DFT results

[DFT-r2SCAN] LiRuGa2 in Fm-3m: magnetic moment per atom = 0.00 μB/atom
[r2SCAN+D4] SbTe in No. 164: magnetic moment per atom = 0.00 μB/atom
[DFT-r2SCAN] BaAg₂ZrSe₄ in No. 23: magnetic moment per atom = 0.00 μB/atom
[r2SCAN+D4] Cd(OH)Cl (cadmium hydroxychloride) in No. 186: magnetic moment per atom = 0.00 μB/atom